* titanium niobium oxide TiNbO4 (Cmmm, no. 65): DFT-PBEsol electronic DOS in a window of about ±0.2 eV centered on the Fermi energy 0.595 states/eV per atom
* La2O3 (lanthanum oxide) (P6/mmm, no. 191), -2% biaxial strain in the (0001) plane: HSE06@PBE computed band-gap energy 2.78 eV; vs experimental value: unstrained La2O3 (P-3m1): band gap 6.0 eV (indirect, approximate)